Calculated properties

Task: estimate the BEEF-vdW result for KHBr$_2$ (space group I4/mcm) (+1.5% shear strain between [001] and [100]).
Answer: electron effective mass m* 0.38 m_e

Task: estimate the r2SCAN result for SrSbVO$_5$ (space group P-1) (-3% biaxial strain in the (100) plane).
Answer: electron effective mass m* 2.77 m_e

Task: estimate the PBEsol result for MgGaF$_5$ (space group C2/c) (-2.4% biaxial strain in the (100) plane).
Answer: electron effective mass m* 0.56 m_e

Q: What does rev-vdW-DF2 give for W$_2$MoTe$_6$ (space group P-6m2)?
A: The electron effective mass m* is 0.50 m_e.

Task: estimate the PBEsol result for SrO$_2$ (space group C2/c) (remark: doubtful: the differences between the cells may be largely numerical noise or rounding).
Answer: electron effective mass m* 1.02 m_e

Task: estimate the WC result for LiTaTe$_2$ (space group P6$_3$/mmc).
Answer: electron effective mass m* 0.41 m_e

Q: What does PBEsol give for MnGe$_4$S$_5$ (space group I4) (on the lattice of MnGe4Se5)?
A: The electron effective mass m* is 0.51 m_e.

Q: What does vdW-DF-cx give for C$_{34}$H$_{16}$ (space group P2$_1$/c) (-2.25% biaxial strain in the (001) plane)?
A: The electron effective mass m* is 1.34 m_e.